DFT results

Within HSE06, substitutional tungsten on the niobium site (site 1 of 4) in monoclinic As3 Nb4 P3 Ta2 in Cm (1 of 12 replaced) is found to have a substitution energy of 1.55 eV.
A neutral Cd vacancy in CdHgZn2S4 in P-42m (32-atom cell) was studied in HSE06 (remark: doubtful: a hybrid seldom loses a moment, so this one has probably kept a false state from its start), where its computed widest gap near the Fermi level equals 1.996 eV, its computed gap between filled and empty levels equals 0.000 eV, its net spin moment of the cell equals 0.000 μB and its largest spin moment on one atom equals 0.000 μB.
Substitutional selenium on the arsenic site in hexagonal As1 Au1 Sr1 in P6₃/mmc (1 of 8 replaced) was studied in PET-OMat-S (machine-learned potential), where its substitution energy equals -0.34 eV.
Within HSE06, a (001)-oriented monoclinic Ge1 O6 Si2 surface in C2/c (9.0 Å thick film) is found to have an electron affinity of 5.25 eV.
LiScPdSn in F-43m was studied in r2SCAN, where its energy of formation equals -0.84 eV per atom.
Within vdW-DF-cx, monoclinic Pt1 Se6 Sn2 in C2/m (remark: doubtful: it includes the strain energy of another functional's geometry) is found to have an energy of formation of -0.36 eV per atom.
monoclinic P1 S2 Se1 Zn1 in C2/m was studied in rVV10, where its lowest optical phonon at the zone centre (negative if imaginary) equals 31.14 cm⁻¹.
Within HSE06+D3(BJ), substitutional chlorine on the sulfur site (site 3 of 7) in monoclinic ordered Hf₀.₅Zr₀.₅S₁.₇₅Te₀.₂₅ in Pm (1 of 14 replaced) (remark: doubtful: it includes the strain energy of another functional's geometry) is found to have a substitution energy of 0.17 eV.
Within HSE06, substitutional gallium on the tin site in tetragonal Cl5 Rb1 Sn2 in I4/mcm (dopant: Ga, 25%) (remark: doubtful) is found to have a computed widest gap near the Fermi level of 1.803 eV.
a (110)-oriented orthorhombic Mo1 Pt2 surface in Immm (11.3 Å thick film) was studied in HSE06, where its work function equals 5.38 eV.
a (100)-oriented tetragonal Ga2 Ni2 Sr1 surface in P4/nmm (4.2 Å thick film) was studied in OFR2, where its work function equals 2.36 eV.
Within HSE06, a (101)-oriented tetragonal Pt4 Rh1 V5 surface in P4/mmm (10.6 Å thick film) is found to have a computed band gap of 0.00 eV.